{"compound": "ZrO₂:Ba (Pca2₁, 3.12% cation-site substitution, 1.56% of O sites vacant for charge balance)", "system": "(111) epitaxial film, biaxial strain of -1%, alloy modelled by one Zr₃₁BaO₆₃ SQS, spatially uniform switching by oxygen transit through the metal planes, via Pbcm", "method": "r2SCAN+rVV10", "average relative displacement of anions and cations on polarization reversal [Å]": 0.652, "path-averaged Z* per anion [e]": -2.03}
{"compound": "H₂S adsorbed on a bare InAs(110) slab", "system": "undissociated, 0.64 molecules/nm²", "method": "r2SCAN+rVV10", "energy cost of deforming the surface to its adsorbed geometry [eV]": 0.08, "energy cost of distorting the adsorbate from its free geometry to its adsorbed geometry [eV]": 0.02, "interaction energy of the deformed adsorbate and surface [eV]": -0.89, "non-local dispersion part of the adsorption energy [eV]": -0.16, "ΔZPE_ads [eV]": 0.06, "ω_max of the adsorbate (harmonic) [cm⁻¹]": 2411}
{"compound": "*CH₃CH₂CH₂CH₂ → *CH₃CH₂CH₂CH + *H over Rh(211)", "method": "r2SCAN+rVV10//rev-vdW-DF2", "remark": "not checked against measurements; the slab's lower magnetic state isn't used", "reaction energy with each species adsorbed separately [eV]": -0.22}
{"compound": "Al(CH₃CH(CH₂)CH₃)Cl* on Al/Ir-terminated IrAl(110)", "method": "rev-vdW-DF2", "d(Al_ads–Ir_surf), shortest [Å]": 2.55, "minimum Al-Al bond length between adsorbate and surface [Å]": 2.85, "d(Cl_ads–Al_surf), shortest [Å]": 2.51, "intra-adsorbate Al–C bond length [Å]": 1.98, "longest intra-adsorbate C-C bond length [Å]": 1.54, "intra-adsorbate Al–Cl bond length [Å]": 2.28}
{"compound": "am-Al₂O₃ with a surface OH concentration of 7.2 per nm²", "system": "C atom (bonded to 3 C) of intact adsorbed benzaldehyde, at a coverage of 0.90/nm²", "method": "r2SCAN on r2SCAN+rVV10 geometries", "remark": "one small patch, and a learned potential made the glass; the surface is metastable, as it has a lower form", "ground-state q_Bader(C) [e]": 0.01}
{"compound": "an isolated pair of neutral Mg and Hf atoms", "system": "lowest electronic state found, spin-unrestricted", "method": "scalar-relativistic r2SCAN", "total spin squared ⟨S²⟩ at an interatomic distance of 0.25 Å": 2.07, "total spin squared ⟨S²⟩ at an interatomic distance of 0.3 Å": 2.00, "total spin squared ⟨S²⟩ at an interatomic distance of 0.35 Å": 2.00, "total spin squared ⟨S²⟩ at an interatomic distance of 0.4 Å": 2.00, "total spin squared ⟨S²⟩ at an interatomic distance of 0.45 Å": 2.00, "total spin squared ⟨S²⟩ at an interatomic distance of 0.5 Å": 2.01}
{"compound": "hydroxylated (010) surface of β-Ga₂O₃ with terminal and bridging OH densities of 5.8 and 5.8 nm⁻², respectively", "system": "reaction O-ZnEt* + H2O → O-Zn(OH)* + C2H6 (co-reactant's ligand exchange; following O-H* + ZnEt2 → O-ZnEt* + C2H6; the grafted Zn is bonded to one O and two OH of the surface), 1.37 nm² slab cell", "method": "RPBE//r2SCAN+rVV10", "remark": "r2SCAN+rVV10 missed its lab check on barriers; the barrier may be largely the molecule's release from another site", "forward reaction barrier from the adsorbed state [eV]": 0.62, "E_TS relative to separated reactants [eV]": 0.53, "reverse barrier from the adsorbed products [eV]": 1.17}
{"compound": "H₃O⁺-assisted cleavage of the Si–N bond by HF in water for the Si(NH₂)₃-N(CH₃)SiH₃ cluster model of SiCN", "system": "associative route in 1 M pre-associated etchant with 3 extra explicit solvent waters", "method": "r2SCAN-D4/SMD//B3LYP-D4", "remark": "this method missed its lab check; in ωB97M-V/SMD it lies below a neighboring minimum, so is no barrier from that side", "relative Gibbs energy of TS4 (hydrogen transfer, 25 °C, separated reactants taken as zero) [kJ/mol]": -135.0}